Computed values

Task: estimate the DFT (PBE) result for laffittite (AgHgAsS3).
Answer: conduction-band effective mass 0.61 m0

Q: What does DFT (PBEsol) give for antifluorite dipotassium selenide (biaxially strained by +3% in the (001) plane)?
A: The theoretical bandgap is 1.98 eV.

Q: What does DFT-LDA give for trigonal YAl5N6 [P3m1] (biaxially strained by +3% in the (11-20) plane)?
A: The mh* (harmonic average over directions) is 1.024 m0.

Task: estimate the DFT (PBEsol) result for cubic MgAgHgSn [F-43m].
Answer: ΔEf -0.04 eV atom⁻¹

Q: What does DFT (PBE) give for a two-dimensional (2D) nanosheet of stannous telluride (uniaxially strained in-plane by -1.5%, normal to a shortest lattice vector) (remark: doubtful: the k-points may have missed a band edge, or a crossing of bands)?
A: The conduction band minimum below the vacuum level is 3.48 eV.

Q: What does DFT (PBEsol) give for tetragonal trimolybdenum phosphide [I-42m] (uniaxial strain ∥ [100]: +1.6%, transverse dimensions constant)?
A: The DOS near EF (about ±0.4 eV) is 0.702 states/eV per atom, the strain energy is 4.446 meV per atom and the uniaxial stress (tension positive) is 6.120 GPa.

Q: What does DFT (PBE) give for monoclinic ZrVC2 [C2/m] (+0.8% strain applied along the [100] axis)?
A: The V/N is 11.1 Å3/atom.

Q: What does DFT (PBE) give for tetragonal AlInB2Sb4 [P-4m2] (biaxially strained by -2% in the (110) plane)?
A: The V/N is 24.7 Å3/atom.